Task: estimate the PBE+D3(BJ) result for ordered ReSSe0.5Te0.5 (space group P3m1).
Answer: heat of formation -0.2 eV atom⁻¹